Q: What does DFT (r2SCAN) give for Co3Si8 (space group Pm-3m)?
A: The bulk modulus is 158 GPa.

Q: What does r2SCAN+U give for NaFePdO<sub>4</sub> (space group P2/m, #10)?
A: The bulk modulus is 83 GPa.